r²SCAN run on AlB2-type Zn2Sc finished: heat of formation = -0.42 eV per atom
r²SCAN+D3(BJ) run on Ga2SeS [R3m], +0.5% uniaxial strain along [1-100] finished: elastic strain energy = 0.185 meV per atom, uniaxial stress (tension positive) = 0.513 GPa
r²SCAN run on Sr2Al3 [Fdd2] finished: heat of formation = -0.23 eV per atom
PBEsol run on Pt3W2 [I4/mmm], on the lattice of Cr2Pt3 finished: DOS within ~0.2 eV of E_F = 0.724 states/eV per atom
r²SCAN run on wurtz-stannite HgCu2SiS4 finished: heat of formation = -0.51 eV per atom
PBEsol run on Al4AsS3 [I4/mmm], +3.6% uniaxial strain along [001] finished: V/N = 17.4 Å^3/atom
LDA run on HfNb3Ta2C6 [P3m1] finished: calculated band gap = 0.00 eV
r²SCAN run on Al4PdNiRu4 [Amm2], -0.5% uniaxial strain along [001] (remark: without LO-TO splitting) finished: top zone-centre optical mode = 368 1/cm
EAM (force field) run on L10 PdPt finished: total energy with respect to the CuPt structure type = 13.94 meV per atom
PBEsol run on Al5N2P2Sb [R3m], on the lattice of Ga5N2P2Sb (remark: without LO-TO splitting) finished: top zone-centre optical mode = 695 1/cm
MGGAC run on L12 Ni3Pt, +1% biaxial strain in the (110) plane finished: net magnetization = 0.72 μB per atom [measured: unstrained Ni3Pt (Cu3Au type, Pm-3m): saturation moment per atom 0.415 μB (0 K, ordered state)]
mTASK run on Sr2Ba2P2O [I4/mmm], +2% biaxial strain in the (001) plane, other dimensions held finished: calculated lowest direct band-gap energy E_dir = 2.197 eV